* α-quartz SiO2(10-10) with 7.6 vicinal silanols per nm², etch step (*O)Si(OH)3 + H2O(g) + H2O(g) → *OH + H2O(g) + Si(OH)4(g) (H2O breaking the last Si-O back bond, with a second H2O as the proton's relay; once the site has reacted with 2 H2O), 1.31 nm² cell: HSE06-D3(BJ)//r²SCAN+rVV10 with a CCSD(T) cluster correction (remark: not checked against measurements) E_coads (both molecules before reaction, negative when bound) -1.25 eV